| Compound | Symmetry | System | Functional | Remark | Energy of the lowest-lying plasmon mode for the most conducting or the mean polarization [eV] |
|---|---|---|---|---|---|
| Rb3C6F2 | R-3m | - | r²SCAN, for the best-conducting or the mean polarisation | - | 2.40 |
| SrPd2Al2 | I4/mmm | wavelength: 633, thickness: 10 | PBEsol, for the best-conducting or the mean polarisation | above a zero of ε1 at 3.92 eV that is too damped to count | 12.58 |
| Ca5Al6 | Cmmm | - | r²SCAN, for the best-conducting or the mean polarisation | - | 12.22 |
| Li2MgGa4 | P6_3/mmc | - | r²SCAN, for the best-conducting or the mean polarisation | above a zero of ε1 at 0.77 eV that is too damped to count | 13.65 |
| Mo8O15N | P-1 | - | r²SCAN, for the best-conducting or the mean polarisation | above a zero of ε1 at 2.05 eV that is too damped to count | 11.35 |
| Sr2TiTaO6 | Fm-3m | - | r²SCAN, for the best-conducting or the mean polarisation | - | 1.68 |
| Zr13Re2 | I4/m | - | r²SCAN, for the best-conducting or the mean polarisation | above a zero of ε1 at 2.07 eV that is too damped to count | 16.94 |
| Cs2Co3NbS4 | C222 | wavelength: 633, thickness: 10 | r²SCAN, for the best-conducting or the mean polarisation | above a zero of ε1 at 0.39 eV that is too damped to count | 13.63 |
| Ca4ZrN3 | R-3m | - | r²SCAN, for the best-conducting or the mean polarisation | - | 1.72 |
| SrPd2Zn2 | I4/mmm | - | r²SCAN, for the best-conducting or the mean polarisation | - | 6.63 |
| MgCu | Pm-3m | - | r²SCAN, for the best-conducting or the mean polarisation | - | 12.07 |
| Mg2Hg | P4/nmm | - | r²SCAN, for the best-conducting or the mean polarisation | - | 10.50 |